Simulation summary

(100) Cs$_2$CuBrCl$_6$ surface [I4/mmm, tetragonal], 11.2 Å thick film
functional: r2SCAN meta-GGA
surface energy γ: 0.13 J m-2

V3Mo [Cmcm], (110) surface, 9.8 Å film
functional: rev-vdW-DF2
remark: doubtful: it includes the strain energy of another functional's geometry
surface energy γ: 3.04 J m-2

(110) MgCoAs surface [Pnma, orthorhombic], 6.7 Å thick film
functional: MACE-MPA-0 (machine-learned potential)
surface energy γ: 1.25 J m-2

(0001) MgCoO$_3$ surface [R$\bar{3}$, rhombohedral], 4.5 Å thick film
functional: r2SCAN+rVV10
remark: doubtful: it includes the strain energy of another functional's geometry
surface energy γ: 1.39 J m-2

FeRh2Al3 [P4/mmm], (101) surface, 8.3 Å film
functional: WC
remark: doubtful: it includes the strain energy of another functional's geometry
surface energy γ: 2.84 J m-2

(100) LaIr$_2$GeSi surface [I4mm, tetragonal], 8.3 Å thick film
functional: vdW-DF3-opt2
remark: doubtful: it includes the strain energy of another functional's geometry
surface energy γ: 1.75 J m-2

(0001) Ba$_3$IrC$_3$N$_3$ surface [P6$_3$/m, hexagonal], 11.4 Å thick film
functional: DFT-LDA
remark: doubtful: it includes the strain energy of another functional's geometry
surface energy γ: 0.74 J m-2

CsRbSb2S4 [C2], (100) surface, 7.9 Å film
functional: HSE06 hybrid DFT
surface energy γ: 0.13 J m-2

(001) Sr$_2$Pt$_2$Al$_3$ surface [C2/m, monoclinic], 19.4 Å thick film
functional: HSE06 hybrid DFT
remark: doubtful: it includes the strain energy of another functional's geometry
surface energy γ: 1.03 J m-2

GaAl2P2Sb [I-4m2], (100) surface, 8.0 Å film
functional: DFT (PBEsol)
surface energy γ: 0.73 J m-2

SrCuSF [P4/nmm], (100) surface, 9.7 Å film
functional: SG4
remark: doubtful: it includes the strain energy of another functional's geometry
surface energy γ: 0.60 J m-2

(110) IrPtSi surface [F$\bar{4}$3m, cubic], 6.0 Å thick film
functional: r2SCAN+D3(BJ)-ATM
remark: doubtful: it includes the strain energy of another functional's geometry
surface energy γ: 2.48 J m-2

(11$\bar{2}$0) SrCaPtAl surface [R3m, rhombohedral], 6.5 Å thick film
functional: r2SCAN meta-GGA
surface energy γ: 0.80 J m-2

Ti2Ag [I4/mmm], (101) surface, 14.1 Å film
functional: EAM (force field)
surface energy γ: 1.36 J m-2

(10$\bar{1}$0) AuBi$_2$Sb surface [R$\bar{3}$m, rhombohedral], 6.2 Å thick film
functional: r2SCAN+D4+SOC
remark: doubtful: it includes the strain energy of another functional's geometry
surface energy γ: 0.49 J m-2

(10$\bar{1}$0) UPtIn surface [P$\bar{6}$2m, hexagonal], 18.9 Å thick film
functional: DFT (PBEsol)
surface energy γ: 1.58 J m-2

(10$\bar{1}$0) Mg$_2$RhSi surface [P6$_3$/mmc, hexagonal], 3.6 Å thick film
functional: DFT (PBEsol)
surface energy γ: 1.51 J m-2

(110) Y$_8$Al surface [I4/mmm, tetragonal], 14.8 Å thick film
functional: r2SCAN meta-GGA
surface energy γ: 1.05 J m-2

(11$\bar{2}$0) Li$_3$AcBi$_2$ surface [P$\bar{3}$m1, trigonal], 9.5 Å thick film
functional: r2SCAN meta-GGA
surface energy γ: 0.65 J m-2

(001) TaVSi surface [Pnma, orthorhombic], 11.8 Å thick film
functional: r2SCAN meta-GGA
surface energy γ: 3.02 J m-2

MgSn5Te6 [C2/m], (010) surface, 13.2 Å film
functional: HISS
remark: doubtful: it includes the strain energy of another functional's geometry
surface energy γ: 0.22 J m-2

(110) Ta$_3$MoSi$_2$ surface [Fmm2, orthorhombic], 6.5 Å thick film
functional: DFT-LDA
remark: doubtful: it includes the strain energy of another functional's geometry
surface energy γ: 2.84 J m-2

(001) HfVO$_4$ surface [P2$_1$/c, monoclinic], 9.7 Å thick film
functional: SevenNet-0 (machine-learned potential)
surface energy γ: 0.90 J m-2

(11$\bar{2}$0) YScCSe surface [R3m, rhombohedral], 8.9 Å thick film
functional: HISS
remark: doubtful: it includes the strain energy of another functional's geometry
surface energy γ: 1.40 J m-2

(110) ordered CoGa$_{0.75}$Al$_{0.25}$ surface [P4/mmm, tetragonal], 10.0 Å thick film
functional: DFT (PBEsol)
surface energy γ: 1.87 J m-2

Ti4AgZn [P4/mmm], (110) surface, 6.2 Å film
functional: HSE06 hybrid DFT
remark: doubtful: it includes the strain energy of another functional's geometry
surface energy γ: 2.17 J m-2

(110) ZrIrNiAl surface [F$\bar{4}$3m, cubic], 4.4 Å thick film
functional: r2SCAN meta-GGA
surface energy γ: 1.71 J m-2

(100) ordered Hg$_{0.4}$Zn$_{0.6}$Se surface [Imm2, orthorhombic], 6.2 Å thick film
functional: DFT-LDA
remark: doubtful: it includes the strain energy of another functional's geometry
surface energy γ: 0.43 J m-2

(010) La$_3$NPBi surface [P2$_1$/m, monoclinic], 8.6 Å thick film
functional: r2SCAN meta-GGA
surface energy γ: 0.93 J m-2

(11$\bar{2}$0) B$_4$PAs$_2$Sb surface [R3m, rhombohedral], 3.4 Å thick film
functional: PET-MAD-S 1.6 (machine-learned potential)
surface energy γ: 1.07 J m-2

(100) YbNi$_2$Ge$_2$ surface [I4/mmm, tetragonal], 4.0 Å thick film
functional: rev-vdW-DF2
remark: doubtful: it includes the strain energy of another functional's geometry
surface energy γ: 1.31 J m-2

(100) Ba$_4$BiI$_5$ surface [Immm, orthorhombic], 5.2 Å thick film
functional: r2SCAN meta-GGA
surface energy γ: 0.29 J m-2